DFT results

Q: What does LAK on r2SCAN geometries give for an In atom (neighbours O at 2.10, 2.11, 2.17, 2.17 and 2.35 Å; H at 2.17 Å; nearest metal Zn at 3.08 Å; 2.17 Å from the defect) at an O vacancy holding one H (charge 0; as H on metal; the missing O was bonded to 2 In, 1 Ga and 1 Zn; nearest metals Zn at 1.9 Å, Ga at 1.9 Å, In at 2.0 Å, In at 2.4 Å and Zn at 3.2 Å) in amorphous InGaZnO₄ generated with a cooling rate of 3 K/ps (remark: a learned potential made the glass; it may ionize in a larger cell; this form is never the stable one in HSE06)?
A: The net s spin on the atom (in its PAW sphere) is 0.003 electrons, the net p spin on the atom (in its PAW sphere) is 0.005 electrons and the net d spin on the atom (in its PAW sphere) is 0.003 electrons.

Q: What does HSE06 on r2SCAN geometries give for an H atom (neighbours Ga at 1.73 Å (which has 3 O), Zn at 1.84 Å (3 O); nearest O at 2.63 and 2.65 Å) at an O vacancy holding one H (charge 0; as H on metal; the missing O was bonded to 2 Ga and 2 Zn; nearest metals Ga at 1.6 Å, Ga at 1.7 Å, Zn at 2.1 Å, Zn at 2.4 Å and Zn at 2.9 Å) in a-Ga-Zn-O (cation ratio Ga:Zn = 1:1) (remark: a learned potential made the glass; this form is never the stable one in HSE06)?
A: The net s spin on the atom (in its PAW sphere) is 0.065 electrons.

Q: What does HSE06 on r2SCAN geometries give for an H atom (neighbours Zn at 1.66 Å (which has 3 O), Zn at 1.80 Å (4 O); nearest O at 2.38 and 2.61 Å) at interstitial H (charge 0; as H on metal; nearest metals Zn at 1.7 Å, Zn at 1.8 Å, Zn at 2.5 Å, Zn at 3.1 Å and In at 3.3 Å) in amorphous In-Zn oxide (In:Zn = 1:2) (remark: a learned potential made the glass; the structure isn't a minimum in HSE06; this form is never the stable one in HSE06)?
A: The net s spin on the atom (in its PAW sphere) is 0.128 electrons.

Task: estimate the LAK on r2SCAN geometries result for an O atom (neighbours Ga at 1.87 Å (which has 3 O), Ga at 1.88 Å (4 O), Ga at 1.89 Å (4 O); 3.4 Å from the defect) at an O vacancy holding one H (charge 0; as H on metal; the missing O was bonded to 3 Ga; nearest metals Ga at 1.7 Å, Ga at 1.9 Å, Ga at 2.5 Å, Ga at 3.3 Å and Ga at 3.3 Å) in amorphous Ga2O3 (remark: a learned potential made the glass; this form is never the stable one in HSE06).
Answer: net s spin on the atom (in its PAW sphere) 0.009 electrons and net p spin on the atom (in its PAW sphere) 0.056 electrons

Task: estimate the HSE06 on r2SCAN geometries result for an O atom (neighbours Ga at 1.82 Å (which has 3 O), Zn at 1.97 Å (5 O), In at 2.04 Å (5 O); 3.41 Å from the defect) at an O vacancy holding one H (charge 0; as H on metal; the missing O was bonded to 1 In, 2 Ga and 1 Zn; nearest metals Ga at 1.7 Å, Ga at 1.9 Å, Zn at 1.9 Å, In at 2.6 Å and Ga at 3.2 Å) in amorphous In-Ga-Zn oxide (In:Ga:Zn = 1:3:6) (remark: a learned potential made the glass; this form is never the stable one in HSE06).
Answer: net s spin on the atom (in its PAW sphere) 0.003 electrons and net p spin on the atom (in its PAW sphere) 0.056 electrons

Q: What does r2SCAN give for a Zn atom (neighbours O at 1.90, 1.96, 2.02, 2.10 and 2.13 Å; nearest metal Ga at 2.73 Å; 3.67 Å from the defect) at interstitial H (charge 0; as H on metal; nearest metals Zn at 1.6 Å, In at 2.2 Å, Ga at 2.5 Å, Ga at 3.1 Å and Ga at 3.2 Å) in amorphous InGaZnO_x (In/Ga/Zn molar ratio 1/3/2) (remark: a learned potential made the glass; the structure isn't a minimum in HSE06; this form is never the stable one in HSE06)?
A: The net s spin on the atom (in its PAW sphere) is -0.007 electrons, the net p spin on the atom (in its PAW sphere) is 0.000 electrons and the net d spin on the atom (in its PAW sphere) is 0.071 electrons.

Task: estimate the r2SCAN result for a Zn atom (neighbours O at 1.94, 2.04, 2.10 and 2.10 Å; nearest metal Ga at 2.81 Å; 3.31 Å from the defect) at an O vacancy holding one H (charge 0; as H on metal; the missing O was bonded to 2 In and 1 Ga; nearest metals Ga at 1.9 Å, In at 2.0 Å, In at 2.3 Å, Ga at 3.3 Å and Zn at 3.4 Å) in amorphous In-Ga-Zn oxide (In:Ga:Zn = 3:2:1) (remark: a learned potential made the glass; it may ionize in a larger cell; this form is never the stable one in HSE06).
Answer: net s spin on the atom (in its PAW sphere) 0.012 electrons, net p spin on the atom (in its PAW sphere) 0.016 electrons and net d spin on the atom (in its PAW sphere) 0.019 electrons

Task: estimate the HSE06 on r2SCAN geometries result for a Zn atom (neighbours O at 1.90, 1.96, 2.03 and 2.16 Å; nearest metal Zn at 3.04 Å; 4.82 Å from the defect) at an O vacancy (charge +1; the missing O was bonded to 2 In and 1 Ga; nearest metals In at 1.5 Å, Ga at 2.6 Å, In at 2.7 Å, Zn at 3.2 Å and In at 4.7 Å) in amorphous InGaZnO_x (In/Ga/Zn molar ratio 4/1/1) (remark: a learned potential made the glass; this form is never the stable one in HSE06).
Answer: net s spin on the atom (in its PAW sphere) 0.003 electrons, net p spin on the atom (in its PAW sphere) 0.002 electrons and net d spin on the atom (in its PAW sphere) 0.000 electrons

Task: estimate the LAK on r2SCAN geometries result for an O atom (neighbours Zn at 1.90 Å (which has 4 O), In at 2.05 Å (5 O), In at 2.14 Å (6 O); 2.43 Å from the defect) at an O vacancy holding two H (charge +1; as two H on metals; the missing O was bonded to 2 In and 1 Ga; nearest metals Ga at 1.7 Å, In at 2.1 Å, Zn at 3.1 Å, In at 3.3 Å and Zn at 3.3 Å) in amorphous InGaZnO_x (In/Ga/Zn molar ratio 5/1/6) (remark: a learned potential made the glass; the structure isn't a minimum in HSE06; this form is never the stable one in HSE06).
Answer: net s spin on the atom (in its PAW sphere) 0.005 electrons and net p spin on the atom (in its PAW sphere) 0.134 electrons

Task: estimate the HSE06 on r2SCAN geometries result for an O atom (neighbours Zn at 2.02 Å (which has 4 O), Zn at 2.03 Å (4 O), Zn at 2.10 Å (4 O), Zn at 2.14 Å (4 O), Zn at 2.29 Å (5 O); H at 2.13 Å; 2.13 Å from the defect) at interstitial H (charge 0; as H on metal; nearest metals Zn at 1.7 Å, Zn at 2.0 Å, Zn at 2.0 Å, Zn at 2.7 Å and Zn at 3.1 Å) in amorphous In-Zn oxide (In:Zn = 1:3) (remark: a learned potential made the glass; the structure isn't a minimum in HSE06; this form is never the stable one in HSE06).
Answer: net s spin on the atom (in its PAW sphere) 0.007 electrons and net p spin on the atom (in its PAW sphere) 0.166 electrons

Q: What does HSE06 on r2SCAN geometries give for an O atom (neighbours Ga at 1.84 Å (which has 4 O), Ga at 1.88 Å (3 O), Zn at 1.99 Å (4 O); 2.9 Å from the defect) at an O vacancy (charge +1; the missing O was bonded to 2 Ga and 1 Zn; nearest metals Ga at 1.7 Å, Ga at 2.2 Å, Ga at 3.1 Å, Zn at 3.3 Å and Zn at 3.4 Å) in amorphous In-Ga-Zn oxide (In:Ga:Zn = 1:1:2) (remark: a learned potential made the glass; this form is never the stable one in HSE06)?
A: The net s spin on the atom (in its PAW sphere) is 0.012 electrons and the net p spin on the atom (in its PAW sphere) is 0.054 electrons.

Q: What does r2SCAN give for an In atom (neighbours O at 2.06, 2.10, 2.14, 2.15 and 2.16 Å; nearest metal Ga at 3.13 Å; 3.86 Å from the defect) at an O vacancy (charge +1; the missing O was bonded to 1 In and 2 Ga; nearest metals In at 2.1 Å, Ga at 2.3 Å, Ga at 2.4 Å, In at 3.1 Å and Ga at 3.5 Å) in a-In-Ga-O (cation ratio In:Ga = 1:2) (remark: a learned potential made the glass; this form is never the stable one in HSE06)?
A: The net s spin on the atom (in its PAW sphere) is 0.002 electrons, the net p spin on the atom (in its PAW sphere) is 0.000 electrons and the net d spin on the atom (in its PAW sphere) is 0.000 electrons.

Task: estimate the r2SCAN result for a Zn atom (neighbours O at 1.93, 1.95, 2.08 and 2.10 Å; H at 1.79 Å; nearest metal Zn at 2.94 Å; 1.79 Å from the defect) at interstitial H (charge 0; as H on metal; nearest metals Zn at 1.8 Å, Zn at 1.9 Å, Zn at 2.8 Å, Zn at 3.1 Å and Ga at 3.3 Å) in amorphous Ga-Zn oxide (Ga:Zn = 2:1) (remark: a learned potential made the glass; this form is never the stable one in HSE06).
Answer: net s spin on the atom (in its PAW sphere) -0.010 electrons, net p spin on the atom (in its PAW sphere) 0.004 electrons and net d spin on the atom (in its PAW sphere) 0.066 electrons

Q: What does LAK on r2SCAN geometries give for an O atom (neighbours Ga at 1.84 Å (which has 4 O), Ga at 1.87 Å (5 O), Ga at 1.96 Å (3 O); 2.93 Å from the defect) at an O vacancy holding one H (charge 0; as H on metal; the missing O was bonded to 3 Ga; nearest metals Ga at 1.8 Å, Ga at 2.0 Å, Ga at 2.1 Å, Ga at 3.2 Å and Ga at 3.4 Å) in amorphous Ga-Zn oxide (Ga:Zn = 5:1) (remark: a learned potential made the glass; it may ionize in a larger cell; this form is never the stable one in HSE06)?
A: The net s spin on the atom (in its PAW sphere) is 0.013 electrons and the net p spin on the atom (in its PAW sphere) is 0.037 electrons.

Task: estimate the LAK on r2SCAN geometries result for an O atom (neighbours In at 2.11 Å (which has 7 O), In at 2.13 Å (5 O), In at 2.17 Å (4 O), In at 2.27 Å (7 O); 2.96 Å from the defect) at an O vacancy (charge +1; the missing O was bonded to 3 In and 1 Ga; nearest metals In at 2.1 Å, In at 2.2 Å, In at 2.5 Å, Ga at 3.2 Å and Ga at 3.2 Å) in a-In-Ga-O (cation ratio In:Ga = 1:1) (remark: a learned potential made the glass; this form is never the stable one in HSE06).
Answer: net s spin on the atom (in its PAW sphere) 0.008 electrons and net p spin on the atom (in its PAW sphere) 0.059 electrons